At the DFT (r2SCAN) level, tetragonal Sc2MgPt2 intermetallic (P4/mbm) shows a 400–700 nm absorption cross section per volume of a sphere in water in the small-particle limit of 21 μm²/μm³ and a 700–1350 nm absorption cross section per volume of a sphere in water in the small-particle limit of 5.5 μm²/μm³.
At the DFT (r2SCAN) level, orthorhombic CaAg10In2 intermetallic (Fmmm) shows a mean Bader effective charge QB of Ca of 1.47 e, a mean Bader effective charge QB of Ag of -0.19 e and a mean Bader effective charge QB of In of 0.21 e.